First-principles data

| Compound | Symmetry | Theory | Remark | Electron effective mass m* [m_e] |
|---|---|---|---|---|
| tetragonal Rb₂PdCl₄ | P4/mmm, tetragonal | AM05 | doubtful | 1.71 |